First-principles data

The etch step (*Ge)SiCl3 + *Ge-Cl → *Ge-*Ge + SiCl4(g), where the two that stay were already bonded before the step (SiCl4 leaving, with a neighbour's Cl; once the site has reacted with 2 HCl) on (100) surface of Si0.5Ge0.5 in the 2×1 reconstruction with one Cl at each end of every dimer (scission of the 2.43 Å bond at the Si with starting bonds Si-Cl 2.03, 2.03, 2.04 Å and Si-Ge 2.43 Å, in-plane cell area 1.22 nm²) was studied in RPBE//r²SCAN+rVV10 (remark: r2SCAN+rVV10 missed its lab check on barriers; includes the strain of a crowded layer; may include the relief of strain in an etched pit; one random arrangement of the alloy), where its reverse activation energy relative to the adsorbed products equals 1.38 eV. Within rev-vdW-DF2//r²SCAN+rVV10, the etch step (*Ge)GeF3 + HF(g) → *GeH + GeF4(g) (HF breaking the last Ge-Ge back bond; once the site has reacted with 2 HF) on Ge(100)-2×1 with the dangling bond of every dimer atom saturated by one H (cell area 1.28 nm²) (remark: r2SCAN+rVV10 missed its lab check on barriers; a lower path may exist; may include the relief of strain in an etched pit) is found to have a reverse activation energy relative to the adsorbed products of 1.05 eV. Within r²SCAN+rVV10, near-interface oxygen vacancy in a-HfO2/a-In2O3 (2.4 Å into the amorphous In2O3 from interface 1, total charge 0, reaction: the O vacancy + H2 → 2 H on its cations) (remark: one path at one site in one model; a route with other bond changes is lower; may include a change elsewhere in the stack; not checked against measurements) is found to have a reverse activation energy of 0.99 eV. an O vacancy near the interface of amorphous Al2O3 on the (001) surface of bixbyite In2O3 (0.0 Å into the amorphous Al2O3 from interface 2, total charge +1, reaction: H in the O vacancy → the vacancy + H on a nearby anion) was studied in HISS (remark: one path at one site in one model; the products have a lower arrangement; not checked against measurements), where its reverse activation energy equals 1.14 eV and its reaction energy equals 1.00 eV. Within r²SCAN+rVV10, a regular Ge-O bond near the interface of GeO2 on Ge(001) (1.4 Å into the amorphous GeO2 from interface 1, total charge 0, reaction: Ge-O + HF → Ge-F + H-O) (remark: one path at one site in one model; may include a change elsewhere in the stack; the bonds that change differ from those named; more than one step, with one saddle converged; not checked against measurements) is found to have a reverse activation energy of 0.55 eV. The etch step *OH + *OH → *O + H2O(g) (H2O forming from OH and a neighbouring OH; once the site has reacted with 2 HCl) on bare tetragonal SrTiO3(001), SrO-ended (1.21 nm² cell) was studied in rev-vdW-DF2//r²SCAN+rVV10 (remark: not checked against measurements; a higher saddle may lie on the way; the initial surface may have a lower form; the product is barely a minimum; the saddle covers only a later part of the step; the saddle covers only part of the step), where its reverse activation energy from the adsorbed products equals 0.01 eV. a Si dangling bond back-bonded to three C atoms near the interface of SiO2 on the polar (0001) and (000-1) faces of 4H-SiC (0.8 Å into the 4H-SiC from interface 1, the Si face, (0001), of 4H-SiC against SiO2, total charge -1, reaction: Si-H → H in one of that atom's back bonds) was studied in HISS (remark: one path at one site in one model; the bonds that change differ from those named; the same calculation in HSE06 missed its lab check), where its reverse activation energy equals 0.44 eV. a single oxygen vacancy near the interface between (100)-oriented orthorhombic Hf0.5Zr0.5O2 and the amorphous SiO2 beneath it (5.0 Å into the amorphous SiO2 from interface 1, total charge +1, reaction: Si-H-Si → Si-Si + H on a nearby anion) was studied in HISS (remark: one path at one site in one model; the end differs between HSE06 and r2SCAN; not checked against measurements), where its reverse activation energy equals 0.62 eV and its reaction energy equals 1.07 eV. A Si dangling bond (backed by two Si and one Ge, a centre of the Pb family) near the interface of SiO2 on fully strained Si0.75Ge0.25(001) (a∥ = a_Si) (0.9 Å into the Si0.75Ge0.25 from interface 1, total charge +1, reaction: Si-H + H in a bond of the channel → bare Si + H2) was studied in HSE (remark: one path at one site in one model; this method missed its lab check), where its reverse activation energy equals 0.61 eV. ordinary oxygen site in the vicinity of the interface of amorphous Al2O3 on amorphous InGaZnO4 (1.4 Å into the amorphous Al2O3 from interface 2, total charge +1, reaction: among the atoms of O-H, a step that breaks In-O, In-O, In-O, Zn-O, O-Al, O-H, Al-O and Al-O and forms In-O, In-O, In-O, O-Al, O-Al and O-H) was studied in r²SCAN (remark: one path at one site in one model; a more direct path may be much lower; may include a change elsewhere in the stack; an end point may not be fully relaxed; the products have a lower arrangement; not checked against measurements), where its reverse activation energy equals 1.06 eV. A Si dangling bond (backed by three Si, a model of the Pb1 centre) near the interface of Si(001) surface covered with SiO2 (0.6 Å into the Si from interface 2, total charge 0, reaction: Si• + H2 → Si-H + H) was studied in r²SCAN+rVV10 (remark: one path at one site in one model; the end is hardly a minimum; the products have a lower arrangement; the same calculation in HSE06 missed its lab check), where its reverse activation energy equals 0.01 eV and its reaction energy equals 1.01 eV. Within HISS, an O vacancy near the interface of amorphous HfO2 on amorphous SiO2 (2.7 Å into the amorphous HfO2 from interface 1, total charge 0, reaction: the O vacancy + H2 → 2 H on its cations) (remark: one path at one site in one model; an end point may not be fully relaxed; more than one step, with one saddle converged; the path dips below its end; not checked against measurements) is found to have a reverse activation energy of 3.03 eV.